crystal & space group & case & method & heat of solution of Be [eV] & heat of solution of Be at saturation [eV] & change of volume by one atom of Be [Å³] \\
\hline
niobium boride (Nb$_5$B$_6$) & Cmmm, orthorhombic & dilute-limit Be incorporation & DFT-r2SCAN & -0.40 & 0.06 & 2.5 \\